Task: estimate the r2SCAN+rVV10 result for K<sub>2</sub>HfBr<sub>6</sub> (space group P2<sub>1</sub>/c, no. 14).
Answer: volume 32.0 Å³ per atom

Q: What does the study of adsorption in BEEF-vdW (on RPBE's structures) give for a (100) slab of V<sub>6</sub>MnGa (space group Pm-3, no. 200)?
A: The spread of the adsorption energy of CO over BEEF-vdW's ensemble is 0.29 eV.